First-principles data

formula & symmetry & theory & unit-cell parameter a [Å] & unit cell dimension c [Å] & crystal density [g cm⁻³] & average nearest-neighbor distance [Å] \\
\hline
AsBiIn2 & P-4m2 & r²SCAN & 5.697 & 3.263 & 8.052 & 2.934 \\